Simulation summary

IrRh₂Co₄(100) slab (space group C2/m, monoclinic), film thickness 8.5 Å by DFT (LDA) (remark: doubtful: it includes the strain energy of another functional's geometry) -> surface formation energy 3.1 J m⁻²